Crystal; Method; Remark; Result
film of tetragonal Ti5Si4(100) on InSe(0001) [P-6m2]; r²SCAN+rVV10; -; "minimum distance across the interface d_min 2.45 Å; interface dipole (ID) -1.27 eV"
hexagonal BeO(11-20)/hexagonal CdSe(10-10) heterojunction; r²SCAN+rVV10 with HSE06 band edges; -; "VBO (film − the substrate) -2.71 eV; CBO (film − the substrate) 5.43 eV"
Td-WTe2 contact to SnS monolayer; r²SCAN+rVV10 with HSE06 band edges; this method failed a lab check: a barrier's change between two contacts, against spectra; "n-type barrier height 1.499 eV; p-type barrier height 0.639 eV"
P-3m1 Ge2As2Te5(0001) on Immm CsS(101); r²SCAN+rVV10; -; "work of interfacial separation 0.22 J/m²; minimum distance across the interface d_min 3.81 Å; interface dipole (ID) 1.60 eV"
3C-SiC(001)–Sm interface; r²SCAN with HSE06 band edges; "this method failed its lab check; 4f levels left out"; "n-type barrier height 0.45 eV; p-type barrier height 1.77 eV"
Er3Si5 on Ge(110); r²SCAN with HSE06 band edges; 4f levels left out; "n-type barrier height 0.59 eV; p-type barrier height 0.06 eV"
amorphous TiO1.22N0.52 deposited on GaN; dielectric-dependent PBE0; a learned potential made the glass; calculated Eg of the dielectric 3.086 eV
film of TaN(11-20) [P-6m2] on orthorhombic NdBO3(101); r²SCAN+rVV10; this method failed a lab check: work of separation; work of interfacial separation 1.73 J/m²
film of cubic TiIr3(100) on orthorhombic SrZrO3(101); r²SCAN+rVV10; -; "minimum distance across the interface d_min 1.98 Å; interface dipole (ID) 2.22 eV"
film of tetragonal CuAl2(101) on tetragonal CuGaS2(101); r²SCAN+rVV10; -; "minimum distance across the interface d_min 2.28 Å; interface dipole (ID) 0.15 eV"
Mg(0001) on top of Ti-terminated Ti2GaC(0001) (211 MAX type); r²SCAN+rVV10; -; "work of separation (WoS) 2.66 J/m²; W_adh (upper limit 2 × metal surface energy) 1.33 J/m²; contact angle θ 0 degrees; film–substrate separation 2.63 Å"
film of hexagonal Ti(0001) on rhombohedral IrF3(0001); r²SCAN+rVV10; -; "minimum distance across the interface d_min 1.85 Å; interface dipole (ID) -1.56 eV"